compound  system  functional  remark  result
amorphous Ta0.8Si0.2O2.4 on Ga2AsSb  -  r2SCAN with hybrid band edges  a learned potential made the glass; this method failed its lab check  CBM of Ta0.8Si0.2O2.4 relative to Ga2AsSb 1.626 eV; VBM of Ga2AsSb relative to Ta0.8Si0.2O2.4 4.023 eV
Co2Si/AlGaAs2(001) interface  -  r2SCAN with HSE06 band edges  this method failed a lab check: a barrier's change between two contacts on one III–V crystal; this method failed a lab check: a barrier's change between two nitrides or other such compounds on Si or Ge  electron barrier height 0.97 eV; hole barrier height 0.77 eV
Ge substituting for Ga at the Pd(001)/GaAs(001) interface  impurity sheet density 1.56×10¹⁴ cm⁻²  HSE06  an idealized interface; the same calculation in r2SCAN failed its lab check on Si and Ge  Schottky barrier height for electrons 0.74 eV; p-type Schottky barrier height 0.61 eV
Mo2C(101)/YSF(0001)  -  r2SCAN+rVV10 with HSE06 band edges  this method failed a lab check: a barrier's change between two metals on one substrate  electron barrier height 1.11 eV; hole barrier height 2.42 eV
Bi2Ru2O7(100)/MgTe2(100)  -  r2SCAN+rVV10 with HSE06 band edges  this method failed a lab check: a barrier's change between two metals on one substrate  electron barrier height 1.08 eV; hole barrier height 0.66 eV
Ga(100)/SrSe(100)  -  r2SCAN+rVV10 with HSE06 band edges  this method failed a lab check: a barrier's change between two metals on one substrate  electron barrier height 1.26 eV; hole barrier height 1.68 eV
PtIn2(111)/BaF2(111)  -  r2SCAN+rVV10 with HSE06 band edges  this method failed a lab check: a barrier's change between two metals on one substrate  electron barrier height 2.53 eV; hole barrier height 6.31 eV
TiSi2/InAlAs2(001) interface  -  r2SCAN with HSE06 band edges  this method failed a lab check: a barrier's change between two contacts on one III–V crystal; this method failed a lab check: a barrier's change between two nitrides or other such compounds on Si or Ge  electron barrier height 0.54 eV; hole barrier height 0.82 eV
a-Ba0.6Ta0.4O1.6/single-layer MoSe2 stack  -  r2SCAN with hybrid band edges  a learned potential made the glass; this method failed its lab check  CBM of Ba0.6Ta0.4O1.6 relative to MoSe2 3.203 eV; VBM of MoSe2 relative to Ba0.6Ta0.4O1.6 0.907 eV
VPd2/GaN(000-1) interface  -  r2SCAN with HSE06 band edges  this method failed its lab check  electron barrier height 1.13 eV; hole barrier height 2.02 eV
I4/mmm TiAl3(112) on I4/mmm CaO2(001)  -  r2SCAN+rVV10 with HSE06 band edges  this method failed a lab check: a barrier's change between two metals on one substrate  electron barrier height 1.75 eV; hole barrier height 3.36 eV
Ta2AlC(0001)/Ag2ZnSnS4(103)  -  r2SCAN+rVV10 with HSE06 band edges  this method failed a lab check: a barrier's change between two metals on one substrate  electron barrier height 0.89 eV; hole barrier height 0.44 eV
SrO(001) (rock salt structure)–K(110) interface  -  r2SCAN+rVV10 with HSE06 band edges  -  electron barrier height 1.58 eV
BeAl2O4(100) (olivine structure)–Na(110) interface  -  r2SCAN+rVV10 with HSE06 band edges  -  electron barrier height 4.46 eV
Mg2Au/SiGe(110) interface  -  r2SCAN with HSE06 band edges  this method failed its lab check  electron barrier height 0.79 eV; hole barrier height 0.25 eV
ZrGa2/InGaAs2(110) interface  -  r2SCAN with HSE06 band edges  this method failed its lab check  electron barrier height -0.20 eV; hole barrier height 0.72 eV
Ti2Se(010)/Ba2ZnN2(101)  -  r2SCAN+rVV10 with HSE06 band edges  this method failed a lab check: a barrier's change between two metals on one substrate  electron barrier height -0.04 eV; hole barrier height 1.22 eV
Ti2AlN/ZnTe(001) interface  -  r2SCAN with HSE06 band edges  this method failed a lab check: a barrier's change between two contacts on one III–V crystal; this method failed a lab check: a barrier's change between two nitrides or other such compounds on Si or Ge  electron barrier height 1.24 eV; hole barrier height 0.72 eV
silicon substituting for gallium at the Pd(001)/GaN(0001) interface  impurity sheet density 1.42×10¹⁴ cm⁻²  r2SCAN  the cell has a built-in field; a lone dopant may differ; an idealized interface; this method failed its lab check on Si and Ge  Schottky barrier height for electrons 0.74 eV; p-type Schottky barrier height 1.61 eV
WP2/β-Ga2O3(001) interface  -  r2SCAN with HSE06 band edges  this method failed its lab check  electron barrier height 0.61 eV; hole barrier height 3.58 eV
tetragonal YSi2(001)/ZnAs2(100)  -  r2SCAN+rVV10 with HSE06 band edges  this method failed a lab check: a barrier's change between two metals on one substrate  electron barrier height 0.46 eV; hole barrier height 0.42 eV
WNi4/GaN(000-1) interface  -  r2SCAN with HSE06 band edges  this method failed its lab check  electron barrier height 1.13 eV; hole barrier height 2.02 eV
Mo3Ge on Ge(110)  -  r2SCAN with HSE06 band edges  -  electron barrier height 0.63 eV; hole barrier height 0.02 eV
MoNi3/AlGaN2(0001) interface  -  r2SCAN with HSE06 band edges  this method failed its lab check  electron barrier height 1.91 eV; hole barrier height 2.27 eV
Ta2N(10-10)/BeSe(110)  -  r2SCAN+rVV10 with HSE06 band edges  this method failed a lab check: a barrier's change between two metals on one substrate  electron barrier height 1.05 eV; hole barrier height 2.29 eV
ZrO2(111) (baddeleyite structure)–Pd(111) interface  -  r2SCAN+rVV10 with HSE06 band edges  -  electron barrier height 2.07 eV
P-3m1 Ni2In3(01-11) on F-43m TmNiSb(110)  -  r2SCAN+rVV10 with HSE06 band edges  this method failed a lab check: a barrier's change between two metals on one substrate; 4f levels left out  electron barrier height 0.13 eV; hole barrier height 0.26 eV
FePt on c-BN(110)  -  r2SCAN with HSE06 band edges  this method failed its lab check  electron barrier height 3.00 eV; hole barrier height 2.79 eV
Ni2P/InAlAs2(001) interface  -  r2SCAN with HSE06 band edges  this method failed its lab check  electron barrier height 0.72 eV; hole barrier height 0.64 eV
C2/m Sr2Ru3O10(110) on Fm-3m NaI(100)  -  r2SCAN+rVV10 with HSE06 band edges  this method failed a lab check: a barrier's change between two metals on one substrate  electron barrier height 3.75 eV; hole barrier height 0.72 eV
YSe/6H-SiC(000-1) interface  -  r2SCAN with HSE06 band edges  this method failed its lab check  electron barrier height 2.45 eV; hole barrier height 0.45 eV
monolayer MoSi2N4 on Mg(10-10)  -  r2SCAN+rVV10 with HSE06 band edges  this method failed a lab check: a barrier's change between two contacts, against spectra  electron barrier height 0.058 eV; hole barrier height 2.319 eV